DFT results

| Crystal | Symmetry | System | Theory | Remark | Result |
|---|---|---|---|---|---|
| Au2Ti | I4/mmm, tetragonal | (0 0 1)-oriented surface, thickness t = 8.5 Å | GGA-PBEsol | - | average DOS within approximately ±0.2 eV of the Fermi level 1.123 states/eV per atom; spin polarization ratio near the Fermi energy 11.63 %; maximum local spin moment 0.117 μ_B |
| CuAu-type InMg | - | (1 1 0)-oriented surface, thickness t = 18.3 Å | WC | - | average DOS within approximately ±0.2 eV of the Fermi level 0.424 states/eV per atom |
| monteponite (cadmium monoxide) | - | (0 0 1)-oriented surface, thickness t = 4.7 Å | WC | - | average DOS within approximately ±0.2 eV of the Fermi level 0.117 states/eV per atom |
| Hf2TiC3 | Immm | (001) surface, 19.1 Å film | GGA-PBEsol | - | average DOS within approximately ±0.2 eV of the Fermi level 0.249 states/eV per atom |
| TaTiGe2Si2 | C2, monoclinic | (1 0 0)-oriented surface, thickness t = 6.4 Å | r²SCAN | - | average DOS within approximately ±0.2 eV of the Fermi level 0.490 states/eV per atom |
| Rh2SrGe2 | I4/mmm, tetragonal | - | r²SCAN | - | average DOS within approximately ±0.2 eV of the Fermi level 0.293 states/eV per atom |
| CrTiC2 | R-3m, rhombohedral | (10-10)-oriented surface, thickness t = 4.3 Å | GGA-PBEsol | doubtful | average DOS within approximately ±0.2 eV of the Fermi level 0.769 states/eV per atom |
| calcium subnitride | R-3m, rhombohedral | (11-20)-oriented surface, thickness t = 8.9 Å | r2SCAN+rVV10 | - | average DOS within approximately ±0.2 eV of the Fermi level 0.321 states/eV per atom |
| Fe2Co | Cmmm, orthorhombic | (0 1 0)-oriented surface, thickness t = 17.6 Å | LDA | doubtful | average DOS within approximately ±0.2 eV of the Fermi level 0.696 states/eV per atom; spin polarization ratio near the Fermi energy -23.98 % |
| WTaN2 | P-6m2, hexagonal | (11-20)-oriented surface, thickness t = 4.3 Å | GGA-PBEsol | - | average DOS within approximately ±0.2 eV of the Fermi level 0.945 states/eV per atom |
| Mn2P | P-62m | (10-10) surface, 15.6 Å film | GGA-PBEsol | - | average DOS within approximately ±0.2 eV of the Fermi level 0.863 states/eV per atom; spin polarization ratio near the Fermi energy 18.41 %; maximum local spin moment 2.506 μ_B |
| YLa | R3m, rhombohedral | - | GGA-PBE | - | average DOS within approximately ±0.2 eV of the Fermi level 1.544 states/eV per atom |
| Nb2NiS5 | Cmcm, orthorhombic | freestanding sheet, 2-layer slab | PBE+D3(BJ) | doubtful | average DOS within approximately ±0.2 eV of the Fermi level 0.212 states/eV per atom |
| Ta2BP | R-3m, rhombohedral | (11-20)-oriented surface, thickness t = 10.0 Å | GGA-PBEsol | - | average DOS within approximately ±0.2 eV of the Fermi level 0.378 states/eV per atom |
| L11 CuNi | - | (10-10)-oriented surface, thickness t = 5.8 Å | optB86b-vdW | - | average DOS within approximately ±0.2 eV of the Fermi level 1.115 states/eV per atom; spin polarization ratio near the Fermi energy -58.41 %; maximum local spin moment 0.582 μ_B |
| KIn2Ga2 | I4/mmm | (100) surface, 4.6 Å film | GGA-PBEsol | doubtful | average DOS within approximately ±0.2 eV of the Fermi level 0.515 states/eV per atom |